Calculated properties

WAlAs (space group I4mm, No. 107)
functional: PET-OMat-S (machine-learned potential)
volume per atom: 15 A^3/atom

ordered Si0.5Sn0.25Ge0.25 (space group P-4m2, No. 115), neutral Ge vacancy defect, 32-atom cell, from the pure elements
functional: MACE-MPA-0 (machine-learned potential)
ΔEf: 2.4 eV

In2GaSc2AlN6 (space group Cm, No. 8)
functional: PET-OMAD-S (machine-learned potential)
bulk modulus K: 152 GPa

Sc2SiGeO7 (space group Cm, No. 8)
functional: DFT (PBE)
effective mass of electrons: 2.38 m₀

TiPtSi (space group Pnma), (010) surface, 7.6 Å film
functional: PW91
WF: 4.7 eV

Nowotny–Juza LiZnP, neutral Li antisite on the Zn site, 24-atom cell
functional: DFT (PBE)
remark: doubtful
net spin magnetisation per cell: 0.000 Bohr magnetons
largest single-site spin moment (m_max): 0.000 Bohr magnetons

ordered Ta0.5Nb0.5N (space group Pc, No. 7)
functional: r2SCAN meta-GGA
density ρ: 11.56 g/cm^3
mean NN distance: 2.214 Å
unit-cell parameter a: 4.108 Å
lattice parameter b: 4.109 Å
c-axis lattice parameter: 5.534 Å
angle β between the conventional lattice vectors a and c: 111.8 degrees

ZrSiC2 (space group P3m1, No. 156), neutral Zr vacancy defect (site 2 of 3), 36-atom cell
functional: r2SCAN+rVV10
calculated maximum gap around the Fermi energy: 0.568 eV
calculated energy of the lowest unoccupied state relative to the highest occupied state: 0.000 eV

Ti2Ta2NbVC6 (space group Amm2, No. 38)
functional: DFT-LDA
DOS within ~0.4 eV of EF: 0.393 states/eV per atom

SrPd2Ge2 (space group I4/mmm, No. 139), Ga substituting for Ge, 1 in 10
functional: PET-MAD-S 1.6 (machine-learned potential)
energy of substitution: -0.1 eV

diamond cubic Si (space group Fd-3m), B substituting for Si, 1 in 32
functional: DFT (PBE)
energy of substitution: 0.7 eV

Ta3Nb (space group Fm-3m)
functional: PET-MAD-S 1.6 (machine-learned potential)
arithmetic mean of the Voigt and Reuss shear moduli: 27.43 GPa
polycrystalline Young's modulus (Hill): 76.75 GPa
highest zone-center phonon frequency of the computed cell: 164.3 cm⁻¹
enthalpy of mixing ΔH_mix with respect to pure Im-3m niobium and Im-3m tantalum: -1.775 meV/atom